Computed values

Task: estimate the DFT-HSE06 result for the (1 0 0) face of Ni-Au-Cu compound Ni2AuCu (I-4m2) (7.3 Å thick film).
Answer: density of states N(E) averaged over approximately EF ± 0.2 eV 0.254 states/eV per atom, spin polarization P close to the Fermi level -1.53 % and largest on-site spin moment 1.038 μ_B

Q: What does DFT-r2SCAN give for the (1 0 1) face of V-Cr-Ru compound V3Cr2Ru (P4/mmm) (11.0 Å thick film)?
A: The surface energy is 3.43 J m⁻².

Task: estimate the PBEsol+DMFT result for an Al-for-Ni substitution (Al_Ni) in ZrNiGeAs (P4/nmm) (on 1 of 8 sublattice sites).
Answer: maximum long-time d-shell magnetic moment in the paramagnetic phase 0.078 μ_B and instantaneous d-shell moment (maximum over sites) 0.964 μ_B

Task: estimate the SevenNet-l3i5+D3(BJ) (machine-learned potential) result for Nb2O3 (niobium oxide) (R-3).
Answer: average volume per atom 13.9 Å³ per atom

Q: What does optB88-vdW give for a neutral Sb-on-Sn antisite defect (Sb_Sn) in BaAu2SnSb (barium gold tin antimonide) (I-4m2) (25-atom supercell)?
A: The density of states N(E) averaged over approximately EF ± 0.4 eV is 0.402 states/eV per atom.

Q: What does DSH give for P substituting for Bi in Na2Li2CaBi2 (R-3m) (1 in 8)?
A: The calculated largest spacing between adjacent energy levels near the Fermi level is 1.060 eV and the calculated highest occupied to lowest unoccupied eigenvalue gap is 1.060 eV.

Task: estimate the CHGNet 0.3.0 (machine-learned potential) result for Ca3Nb2O8 (calcium niobium oxide) (C2/m).
Answer: average volume per atom 15.3 Å³ per atom

Task: estimate the DFT-r2SCAN result for the (0 1 0) face of K2CdO2 (potassium cadmium oxide) (Pbcn) (9.2 Å thick film).
Answer: surface energy 0.61 J m⁻²

Q: What does DFT-r2SCAN give for the (1 0 0) face of RbAgO2 (rubidium silver oxide) (C2/c) (6.5 Å thick film)?
A: The surface energy is 0.29 J m⁻².

Q: What does ωB97X give for Cd2Ag3CuGe2Te8 (C2) (remark: doubtful: it includes the strain energy of another functional's geometry)?
A: The E_mix (ref. Cu2CdGeTe4 and Ag2CdGeTe4, both I-42m) is 3.611 meV/atom.

Q: What does DFT-HSE06 give for a neutral B vacancy defect (v_B) in Y2Pd6B (yttrium palladium boride) (P4/mmm) (36-atom supercell)?
A: The density of states N(E) averaged over approximately EF ± 0.4 eV is 0.196 states/eV per atom.

Q: What does r²SCAN+D3(BJ)-ATM give for a sheet of GeAsSe (C2/m) (1 layer)?
A: The valence band maximum below the vacuum level is 4.91 eV.

Q: What does DFT (LDA) give for the neutral H interstitial (H_i) in rhombohedral BN (50-atom supercell) (remark: doubtful)?
A: The total spin moment ms of the cell is 0.000 μ_B and the largest on-site spin moment is 0.000 μ_B.

Q: What does DFT-PBEsol give for the Ti-Ta-W compound TiTaW (P3m1)?
A: The density of states N(E) averaged over approximately EF ± 0.2 eV is 1.127 states/eV per atom, the average Fermi velocity is 3.325 10⁵ m/s, the isotropic shear modulus μ (Hill approximation) is 73.71 GPa, the E_VRH is 197.6 GPa, the elastic stiffness constant C11 is 302.2 GPa and the elastic stiffness constant C12 is 178.2 GPa.

Task: estimate the vdW-DF result for the (11-20) surface of Sr2IrZn (R3m) (10.8 Å film) (remark: doubtful: it includes the strain energy of another functional's geometry).
Answer: surface energy 0.84 J m⁻²

Q: What does rev-vdW-DF2 give for the (1 1 0) face of B2 PtSc (11.5 Å thick film)?
A: The density of states N(E) averaged over approximately EF ± 0.2 eV is 0.598 states/eV per atom.

Task: estimate the SG4 result for the (10-10) face of In4PAs3 (R-3m) (3.4 Å thick film).
Answer: calculated bandgap energy 0.00 eV

Task: estimate the DFT-PBEsol result for Fe substituting for Cu in Cu2CdSnTe4 (I-42m) (25% Fe) (remark: doubtful: the moment doesn't fit the electron count, so bands are partly filled on this k-mesh).
Answer: total spin moment ms of the cell 3.125 μ_B and largest on-site spin moment 2.792 μ_B

Q: What does r²SCAN+rVV10 give for the (11-20) surface of CuAlSe2 (R3m) (9.9 Å film)?
A: The calculated minimum direct band gap is 0.851 eV.
Measurements on bulk CuAlSe2 (chalcopyrite, I-42d) find a band gap of 2.67 eV (298 K).

Task: estimate the PBEsol+DMFT result for the (10-10) face of Ti2Mn3Si (titanium manganese silicide) (P6_3/mmc) (4.1 Å thick film).
Answer: calculated bandgap energy 0.00 eV

Task: estimate the DFT (LDA) result for a (0001)-oriented slab of Ti-Co compound TiCo3 (~8 Å thick).
Answer: density of states N(E) averaged over approximately EF ± 0.2 eV 1.333 states/eV per atom, spin polarization P close to the Fermi level -31.55 % and largest on-site spin moment 1.235 μ_B

Q: What does DFT-PBEsol give for Mg3Zn5CdSe9 (P31m)?
A: The electron effective mass is 0.11 m0.

Task: estimate the revTPSS result for a neutral Sr vacancy defect (v_Sr) in a sheet of SrGe2As2 (35-atom supercell) (remark: doubtful).
Answer: work function 4.76 eV

Task: estimate the DFT-PBEsol result for a neutral Zr-on-Sb antisite (next to 6 Sb, 3 Ti and 4 Zr) in ZrTiSb2 (P21) (32-atom cell, from the pure elements).
Answer: defect formation enthalpy ΔHf 1.57 eV

Task: estimate the AM05 result for Cs2GeBrCl4I (I4mm).
Answer: mh* (harmonic average over directions) 1.173 m0

Task: estimate the DFT-r2SCAN result for Ca2RhPt3Si4 (calcium rhodium platinum silicide) (C222).
Answer: density of states N(E) averaged over approximately EF ± 0.4 eV 0.367 states/eV per atom

Task: estimate the HSE12s result for the (10-10) face of Ca-Rh-Al compound Ca2RhAl3 (P6_3/mmc) (4.8 Å thick film).
Answer: calculated bandgap energy 0.00 eV

Task: estimate the WC result for SrMgO2 (strontium magnesium oxide) (P3_121).
Answer: electron effective mass 0.37 m0

Task: estimate the DFT-r2SCAN result for the (001) surface of Ti2Rh (Cmcm) (8.7 Å film).
Answer: density of states N(E) averaged over approximately EF ± 0.2 eV 1.051 states/eV per atom

Task: estimate the vdW-DF-cx result for a Si-for-Bi substitution (Si_Bi) in KBiO2 (potassium bismuth oxide) (C2/c) (on 1 of 8 sublattice sites).
Answer: total spin moment ms of the cell 0.948 μ_B and largest on-site spin moment 0.224 μ_B

Q: What does MS-PBEl give for Bi substituting for Fe in L12 FePd3 (Pm-3m) (1 in 8)?
A: The density of states N(E) averaged over approximately EF ± 0.4 eV is 0.789 states/eV per atom, the spin polarization P close to the Fermi level is -38.49 %, the total spin moment ms of the cell is 31.83 μ_B and the largest on-site spin moment is 3.504 μ_B.

Q: What does DFT-r2SCAN give for In3AlP2As2 (Cmm2)?
A: The calculated largest spacing between adjacent energy levels near the Fermi level is 1.123 eV and the calculated highest occupied to lowest unoccupied eigenvalue gap is 1.123 eV.